crystal	symmetry	functional	result
Pt12Rh3Co	P4/mmm, tetragonal	r2SCAN	Co magnetic moment 2.31 μ_B
Hf2Co5AlB2	P4/mbm	r2SCAN	Hf magnetic moment -0.08 μ_B; B magnetic moment -0.04 μ_B
Ca2NpMoO6	P21/c	r2SCAN+U	Np magnetic moment 1.98 μ_B; Mo magnetic moment 1.68 μ_B
PuRbTeCl2	Cmcm, orthorhombic	r2SCAN+rVV10	Pu magnetic moment 4.69 μ_B; Te magnetic moment -0.11 μ_B
NiMn5Br12	C2/m	r2SCAN+U+rVV10	Ni magnetic moment -1.64 μ_B
PtPd3Ti2	Cmmm, orthorhombic	r2SCAN	Ti magnetic moment 0.52 μ_B
Cs2CrCl4 (cesium tetrachlorochromate(II))	I4/mmm, tetragonal	r2SCAN+U+rVV10	Cr magnetic moment 3.50 μ_B
CrCl3·6H2O	R-3c, rhombohedral	r2SCAN+U+rVV10	Cr magnetic moment 2.43 μ_B